First-principles data

| crystal | symmetry | system | theory | theoretical band-gap energy [eV] |
|---|---|---|---|---|
| Sr3As2O8 | R-3m | - | r2SCAN+D3(BJ)-ATM | 5.07 |
| intermetallic V3Ag | Cmmm | - | vdW-DF-cx | 0.00 |
| K2InLiTeSe | I212121 | - | HSE06 | 0.65 |
| TiSn3C4 | P3m1 | - | WC | 0.85 |
| Mg2Ge3 (magnesium germanide) | Pnnm | - | HISS | 0.00 |
| ordered PbSe0.8Te0.2 | R3m | constrained to the Hg5Se4Te lattice | LDA | 0.00 |
| LuAlSi2 | P-3m1 | - | HSE06 | 0.00 |
| ordered CsBeBr0.5Cl2.5 | Cm | - | RS-DDH | 8.50 |